{"compound": "amorphous In-Ga-Zn-O (In:Ga:Zn = 10:1:1)", "system": "In atom (neighbours O at 2.06, 2.15, 2.20 and 2.23 Å; H at 1.93 Å; nearest metal Zn at 2.95 Å; 1.87 Å from the defect) at an O vacancy holding two H (charge +2; as one H on metal and a hydroxyl; the missing O was bonded to 3 In and 1 Zn; nearest metals In at 1.9 Å, In at 2.3 Å, Zn at 2.6 Å, In at 2.8 Å and In at 3.4 Å)", "method": "LAK on r2SCAN geometries", "remark": "such values missed their lab check, which had only other elements; a learned potential made the glass", "nuclear quadrupole interaction constant C_Q(¹¹⁵In) [MHz]": 286, "quadrupole asymmetry parameter η": 0.45}
{"compound": "amorphous In-Ga-Zn-O (In:Ga:Zn = 4:1:1)", "system": "In atom (bonded to 6 O at 2.14 to 2.30 Å) (the lower in coupling of 2 such), defect-free, quenched sample 4", "method": "DFT (r2SCAN)", "remark": "such values missed their lab check, which had only other elements; a learned potential made the glass; the sign means little, as η is near 1", "nuclear quadrupole interaction constant C_Q(¹¹⁵In) [MHz]": -100, "quadrupole asymmetry parameter η": 0.96}